Crystal & Space group & Case & Functional & Result \\
\hline
rhombohedral ZnBi2SnO6 & R3 & As_Bi center (site 2 of 2), 1 in 8 & PBEsol & a-axis length 5.700 Å; c 14.36 Å; doped-site bond distance d_avg, averaged over the 6 nearest neighbours 2.296 Å; atomic volume change ΔΩ/Ω0 0.688 % \\
monoclinic ScTaO4 & Pc & N_O center (site 1 of 4), 12.5% N & r²SCAN & a-axis length 5.085 Å; b lattice parameter 5.103 Å; c 5.164 Å; doped-site bond distance d_avg, averaged over the 4 nearest neighbours 2.224 Å; atomic volume change ΔΩ/Ω0 1.169 % \\